Simulation summary

PET-OMat-S (machine-learned potential) predicts that Mn3Fe2Pd (space group #156) (remark: not the ground state) has a bulk modulus B of 132 GPa.